Computed values

compound & system & theory & shortest Ge-Mo distance from the solute [Å] & Bader charge on the Ge solute atom [e] & Voronoi volume VV of solute Ge [Å^3] \\
\hline
Ge at the bcc Mo Σ3(110) twist grain boundary & most stable site, solute coverage of 1 atom per 0.84 nm² & r²SCAN & 2.69 & -0.59 & 15.8 \\